First-principles data

Task: estimate the PBEsol+D3(BJ) result for BaRaCaSO₆ (F-43m) (remark: doubtful).
Answer: hole conductivity effective mass (directional harmonic mean) 2.245 m₀

Task: estimate the HSE06+D3(BJ) result for Sn₃PtS₆Se₂ (P3m1) (+2.4% uniaxial strain along [11-20], other dimensions held).
Answer: theoretical energy band gap 0.80 eV